With LAK on r2SCAN geometries, we obtain for an O atom (bonded to 1 In, 2 Ga and 1 Zn; 3.05 Å from the defect) at interstitial H (charge -1; as a hydroxyl; nearest metals Zn at 2.3 Å, In at 2.5 Å, Zn at 2.6 Å, In at 2.8 Å and In at 2.8 Å) in amorphous In-Ga-Zn oxide (In:Ga:Zn = 2:1:3) (remark: such values missed their lab check; a learned potential made the glass; it may ionize in a larger cell; metals trap two of the electrons, and in HSE06 such forms are almost never as stable as charge +1) an electric quadrupole coupling constant C_Q of the O-17 nucleus of 1.83 MHz.
Calculations on an O atom (bonded to 3 In and 1 Ga; 3.23 Å from the defect) at interstitial H (charge -1; as H on metal; nearest metals In at 1.9 Å, Ga at 1.9 Å, Zn at 2.6 Å, Ga at 2.8 Å and Zn at 3.1 Å) in amorphous indium gallium zinc oxide with an atomic ratio of In:Ga:Zn = 1:4:1 with HSE06 on r2SCAN geometries (remark: such values missed their lab check; a learned potential made the glass; usually not the lowest form at this charge; includes a lasting rearrangement of the glass) yield an electric quadrupole coupling constant C_Q of the O-17 nucleus of 2.19 MHz.
Calculations on an O atom (bonded to 3 In and 1 Ga; 2.60 Å from the defect) at an O vacancy holding one H (charge +1; as H on metal; the missing O was bonded to 4 In; nearest metals In at 2.0 Å, In at 2.3 Å, In at 2.4 Å, In at 2.5 Å and In at 3.3 Å) in amorphous oxide of In and Ga in the atomic ratio 2:1 with DFT (r2SCAN) (remark: such values missed their lab check; a learned potential made the glass; includes a lasting rearrangement of the glass) yield an electric quadrupole coupling constant C_Q of the O-17 nucleus of -2.62 MHz and a quadrupolar asymmetry parameter η_Q of 0.89.
With DFT (r2SCAN), we obtain for an O atom (bonded to 1 Ga and 3 Zn; 3.56 Å from the defect) at an O vacancy holding one H (charge -1; as H on metal; the missing O was bonded to 2 Ga and 1 Zn; nearest metals Ga at 1.4 Å, Ga at 1.6 Å, Zn at 1.7 Å, Zn at 3.2 Å and Zn at 3.3 Å) in amorphous oxide of Ga and Zn in the atomic ratio 1:5 (remark: such values missed their lab check; a learned potential made the glass; it may ionize in a larger cell; metals trap two of the electrons, and in HSE06 such forms are almost never as stable as charge +1) an electric quadrupole coupling constant C_Q of the O-17 nucleus of 3.93 MHz and a quadrupolar asymmetry parameter η_Q of 0.82.
Calculations on an O atom (bonded to 1 In and 2 Ga; 3.74 Å from the defect) at interstitial H (charge +1; as a hydroxyl; nearest metals Ga at 2.4 Å, Ga at 2.5 Å, Ga at 2.6 Å, In at 2.8 Å and Ga at 2.8 Å) in amorphous oxide of In and Ga in the atomic ratio 1:5 with DFT (r2SCAN) (remark: such values missed their lab check; a learned potential made the glass) yield an electric quadrupole coupling constant C_Q of the O-17 nucleus of 5.06 MHz and a quadrupolar asymmetry parameter η_Q of 0.22.
Calculations on an O atom (bonded to 2 In and 2 Zn; 3.11 Å from the defect) at an O vacancy holding one H (charge +1; as H on metal; the missing O was bonded to 1 In and 2 Zn; nearest metals Zn at 1.9 Å, Zn at 2.0 Å, In at 2.3 Å, Zn at 2.8 Å and Zn at 3.1 Å) in amorphous In-Ga-Zn oxide (In:Ga:Zn = 5:1:6) with LAK on r2SCAN geometries (remark: such values missed their lab check; a learned potential made the glass; includes a lasting rearrangement of the glass) yield an electric quadrupole coupling constant C_Q of the O-17 nucleus of 1.89 MHz.
With HSE06 on r2SCAN geometries, we obtain for an O atom (neighbours Zn at 2.00 Å (which has 4 O), Zn at 2.00 Å (3 O), Zn at 2.14 Å (4 O), In at 2.22 Å (6 O); 3.25 Å from the defect) at an O vacancy (charge 0; the missing O was bonded to 4 Zn; nearest metals Zn at 1.6 Å, Zn at 1.8 Å, Zn at 1.8 Å, Zn at 2.2 Å and Zn at 2.7 Å) in amorphous oxide of In and Zn in the atomic ratio 1:5 (remark: such values missed their lab check; a learned potential made the glass; it may ionize in a larger cell) an electric quadrupole coupling constant C_Q of the O-17 nucleus of 0.96 MHz and a quadrupolar asymmetry parameter η_Q of 0.52.
Calculations on an O atom (bonded to 1 In, 1 Ga and 2 Zn; 3.80 Å from the defect) at an O vacancy with one H 2.9 Å away (charge -1; as H on metal; the missing O was bonded to 1 Ga and 2 Zn; the metals nearest to the vacant site are Ga at 1.5 Å, Zn at 1.7 Å, Zn at 1.8 Å, Zn at 2.7 Å and Ga at 3.3 Å) in amorphous indium gallium zinc oxide with an atomic ratio of In:Ga:Zn = 1:3:6 with HSE06 on r2SCAN geometries (remark: such values missed their lab check; a learned potential made the glass; metals trap two of the electrons, and in HSE06 such forms are almost never as stable as charge +1; the sign means little, as η is near 1) yield an electric quadrupole coupling constant C_Q of the O-17 nucleus of 2.97 MHz.
Calculations on an O atom (bonded to 3 Ga; 3.36 Å from the defect) at interstitial H (charge -1; as H on metal; nearest metals Ga at 1.6 Å, Ga at 1.8 Å, Ga at 3.3 Å, Ga at 3.3 Å and Ga at 3.4 Å) in a-Ga2O3 with HSE06 on r2SCAN geometries (remark: such values missed their lab check; a learned potential made the glass; usually not the lowest form at this charge) yield an electric quadrupole coupling constant C_Q of the O-17 nucleus of -5.05 MHz.
With LAK on r2SCAN geometries, we obtain for an O atom (bonded to 1 In and 3 Ga at 1.91 to 2.18 Å) in amorphous indium gallium zinc oxide with an atomic ratio of In:Ga:Zn = 2:3:1 (defect-free, quenched sample 8) (remark: such values missed their lab check; a learned potential made the glass) an electric quadrupole coupling constant C_Q of the O-17 nucleus of -2.75 MHz.
With LAK on r2SCAN geometries, we obtain for an O atom (bonded to 2 In, 1 Ga and 1 Zn at 1.93 to 2.20 Å) in amorphous indium gallium zinc oxide with an atomic ratio of In:Ga:Zn = 1:3:2 (defect-free, quenched sample 8) (remark: such values missed their lab check; a learned potential made the glass) an electric quadrupole coupling constant C_Q of the O-17 nucleus of 2.43 MHz.
Calculations on an O atom (bonded to 3 In and 1 Zn; 3.09 Å from the defect) at an O vacancy holding two H (charge +2; as one H on metal and a hydroxyl; the missing O was bonded to 3 In; nearest metals In at 1.9 Å, In at 2.2 Å, In at 2.7 Å, In at 3.1 Å and In at 3.3 Å) in amorphous oxide of In and Zn in the atomic ratio 5:1 with DFT (r2SCAN) (remark: such values missed their lab check; a learned potential made the glass) yield an electric quadrupole coupling constant C_Q of the O-17 nucleus of -1.42 MHz and a quadrupolar asymmetry parameter η_Q of 0.52.
Calculations on an O atom (bonded to 3 Ga; 2.72 Å from the defect) at interstitial H (charge -1; as a hydroxyl; nearest metals Ga at 2.4 Å, Ga at 2.4 Å, Ga at 2.5 Å, Ga at 2.7 Å and In at 2.9 Å) in amorphous oxide of In and Ga in the atomic ratio 1:2 with LAK on r2SCAN geometries (remark: such values missed their lab check; a learned potential made the glass; metals trap two of the electrons, and in HSE06 such forms are almost never as stable as charge +1; includes a lasting rearrangement of the glass) yield an electric quadrupole coupling constant C_Q of the O-17 nucleus of 5.79 MHz.
Calculations on an O atom (bonded to 3 In at 2.00 to 2.09 Å) in amorphous indium gallium zinc oxide with an atomic ratio of In:Ga:Zn = 4:1:1 (defect-free, quenched sample 6) with LAK on r2SCAN geometries (remark: such values missed their lab check; a learned potential made the glass) yield an electric quadrupole coupling constant C_Q of the O-17 nucleus of 3.74 MHz.
Calculations on an O atom (bonded to 1 Ga and 2 Zn; to 2 Ga and 1 Zn without the defect; 3.38 Å from the defect) at interstitial H (charge -1; as H on metal; nearest metals Ga at 1.6 Å, In at 2.2 Å, Zn at 2.6 Å, Zn at 2.7 Å and Ga at 3.6 Å) in amorphous indium gallium zinc oxide with an atomic ratio of In:Ga:Zn = 1:1:2 with HSE06 on r2SCAN geometries (remark: such values missed their lab check; a learned potential made the glass; usually not the lowest form at this charge; includes a lasting rearrangement of the glass) yield an electric quadrupole coupling constant C_Q of the O-17 nucleus of 5.18 MHz.
With r2SCAN with semicore states, we obtain for an O atom (bonded to 2 In and 2 Zn at 1.95 to 2.31 Å) in amorphous oxide of In and Zn in the atomic ratio 1:2 (defect-free, quenched sample 3) (remark: such values missed their lab check; a learned potential made the glass) an electric quadrupole coupling constant C_Q of the O-17 nucleus of 2.53 MHz.
Calculations on an O atom (bonded to 3 In and 1 Ga at 1.89 to 2.36 Å) in amorphous In-Ga-Zn oxide (In:Ga:Zn = 3:2:1) (defect-free, quenched sample 5) with r2SCAN with semicore states (remark: such values missed their lab check; a learned potential made the glass) yield an electric quadrupole coupling constant C_Q of the O-17 nucleus of 3.14 MHz.
Calculations on an O atom (bonded to 3 In and 1 Zn; 3.86 Å from the defect) at an O vacancy holding two H (charge 0; as two H on metals; the missing O was bonded to 4 In; nearest metals In at 1.7 Å, In at 2.4 Å, In at 2.4 Å, In at 2.8 Å and Zn at 3.7 Å) in amorphous oxide of In and Zn in the atomic ratio 2:1 with LAK on r2SCAN geometries (remark: such values missed their lab check; a learned potential made the glass; includes a lasting rearrangement of the glass) yield an electric quadrupole coupling constant C_Q of the O-17 nucleus of 3.25 MHz.
With HSE06 on r2SCAN geometries, we obtain for an O atom (bonded to 1 In, 1 Ga and 1 Zn; 3.13 Å from the defect) at interstitial H (charge +1; as a hydroxyl; nearest metals Ga at 2.3 Å, In at 2.6 Å, In at 2.8 Å, Ga at 3.1 Å and In at 3.2 Å) in amorphous indium gallium zinc oxide with an atomic ratio of In:Ga:Zn = 2:1:1 (remark: such values missed their lab check; a learned potential made the glass; includes a lasting rearrangement of the glass) an electric quadrupole coupling constant C_Q of the O-17 nucleus of 5.18 MHz.
With LAK on r2SCAN geometries, we obtain for an O atom (bonded to 3 Ga; 3.30 Å from the defect) at an O vacancy (charge +2; the missing O was bonded to 2 Ga and 2 Zn; nearest metals Ga at 2.1 Å, Ga at 2.3 Å, Zn at 2.4 Å, Zn at 2.7 Å and Ga at 3.6 Å) in amorphous oxide of Ga and Zn in the atomic ratio 2:1 (remark: such values missed their lab check; a learned potential made the glass) an electric quadrupole coupling constant C_Q of the O-17 nucleus of 5.10 MHz.
With HSE06 on r2SCAN geometries, we obtain for an O atom (bonded to 3 In and 1 Zn; 2.82 Å from the defect) at an O vacancy with one H 2.7 Å away (charge -1; as H on metal; the missing O was bonded to 4 In; the metals nearest to the vacant site are In at 1.9 Å, In at 2.3 Å, In at 2.6 Å, In at 2.7 Å and In at 2.8 Å) in amorphous indium gallium zinc oxide with an atomic ratio of In:Ga:Zn = 3:1:1 (remark: such values missed their lab check; a learned potential made the glass; it may ionize in a larger cell; metals trap two of the electrons, and in HSE06 such forms are almost never as stable as charge +1) an electric quadrupole coupling constant C_Q of the O-17 nucleus of -1.35 MHz.
Calculations on an O atom (bonded to 1 Ga and 2 Zn; 2.95 Å from the defect) at interstitial H (charge -1; as a hydroxyl; nearest metals Zn at 2.5 Å, Ga at 2.5 Å, Zn at 2.6 Å, Ga at 2.7 Å and Zn at 2.8 Å) in amorphous oxide of Ga and Zn in the atomic ratio 1:2 with DFT (r2SCAN) (remark: such values missed their lab check; a learned potential made the glass; it may ionize in a larger cell; metals trap two of the electrons, and in HSE06 such forms are almost never as stable as charge +1; the sign means little, as η is near 1) yield an electric quadrupole coupling constant C_Q of the O-17 nucleus of -3.86 MHz and a quadrupolar asymmetry parameter η_Q of 1.
With HSE06 on r2SCAN geometries, we obtain for an O atom (bonded to 3 Zn; to 1 In and 3 Zn without the defect; 2.67 Å from the defect) at interstitial H (charge -1; as a hydroxyl; nearest metals Zn at 2.5 Å, Zn at 2.5 Å, In at 2.7 Å, Zn at 2.7 Å and Zn at 2.8 Å) in amorphous In-Ga-Zn oxide (In:Ga:Zn = 1:1:4) (remark: such values missed their lab check; a learned potential made the glass; metals trap two of the electrons, and in HSE06 such forms are almost never as stable as charge +1; includes a lasting rearrangement of the glass) an electric quadrupole coupling constant C_Q of the O-17 nucleus of 3.30 MHz.
Calculations on an O atom (bonded to 2 In, 1 Ga and 1 Zn; 3.09 Å from the defect) at an O vacancy with one H 3.9 Å away (charge -1; as H on metal; the missing O was bonded to 2 In and 1 Ga; the metals nearest to the vacant site are In at 1.6 Å, In at 2.0 Å, In at 2.9 Å, In at 3.5 Å and Ga at 3.5 Å) in low-density a-InGaZnO4 model with ρ = 5.24 g·cm⁻³ with LAK on r2SCAN geometries (remark: such values missed their lab check; a learned potential made the glass; metals trap two of the electrons, and in HSE06 such forms are almost never as stable as charge +1) yield an electric quadrupole coupling constant C_Q of the O-17 nucleus of 1.75 MHz.
Calculations on an O atom (bonded to 1 In and 2 Ga at 1.84 to 2.15 Å) in amorphous oxide of In and Ga in the atomic ratio 3:1 (defect-free, quenched sample 6) with r2SCAN with semicore states (remark: such values missed their lab check; a learned potential made the glass) yield an electric quadrupole coupling constant C_Q of the O-17 nucleus of 4.29 MHz.
With LAK on r2SCAN geometries, we obtain for an O atom (bonded to 3 In and 1 Zn at 2.02 to 2.24 Å) in amorphous oxide of In and Zn in the atomic ratio 1:1 (defect-free, quenched sample 6) (remark: such values missed their lab check; a learned potential made the glass) an electric quadrupole coupling constant C_Q of the O-17 nucleus of 2.20 MHz.
Calculations on an O atom (bonded to 1 In and 3 Zn; to 1 In and 4 Zn without the defect; 3.28 Å from the defect) at an O vacancy holding one H (charge -1; as H on metal; the missing O was bonded to 1 In and 3 Zn; nearest metals Zn at 1.9 Å, Zn at 2.0 Å, Zn at 2.1 Å, In at 2.2 Å and Zn at 3.1 Å) in amorphous oxide of In and Zn in the atomic ratio 1:3 with DFT (r2SCAN) (remark: such values missed their lab check; a learned potential made the glass; it may ionize in a larger cell; metals trap two of the electrons, and in HSE06 such forms are almost never as stable as charge +1) yield an electric quadrupole coupling constant C_Q of the O-17 nucleus of 2.07 MHz and a quadrupolar asymmetry parameter η_Q of 0.82.